HSE12s run on (010)-oriented Co1 Cu2 Sc3 surface (Cmmm, #65), 13.4 Å film finished: calculated band gap = 0.00 eV
DFT (r2SCAN) run on Al1 B2 Ga1 In1 Sb5 (Cm, #8) finished: energy of mixing from InGaAl3Sb5 and InGaB3Sb5 in the Cm structure = 43.99 meV/atom